{"compound": "gas-phase reaction Zr(SiMe3)(OMe)3 → Zr(OMe)3 + SiMe3", "method": "a collision-limit estimate on r²SCAN-D4//PBE0-D3(BJ)", "remark": "not checked against measurements", "log10 of an upper bound on the high-pressure rate constant in s⁻¹ (200 °C)": -5.7, "log10 of an upper bound on the high-pressure rate constant in s⁻¹ (300 °C)": -1.3, "log10 of an upper bound on the high-pressure rate constant in s⁻¹ (400 °C)": 1.7}
{"compound": "gas-phase reaction [Cu(NMe2)]2 → 2 Cu(NMe2)", "method": "a collision-limit estimate on ωB97M-V//PBE0-D3(BJ)", "remark": "not checked against measurements", "log10 of an upper bound on the high-pressure rate constant in s⁻¹ (200 °C)": -7.4, "log10 of an upper bound on the high-pressure rate constant in s⁻¹ (300 °C)": -2.7, "log10 of an upper bound on the high-pressure rate constant in s⁻¹ (400 °C)": 0.6}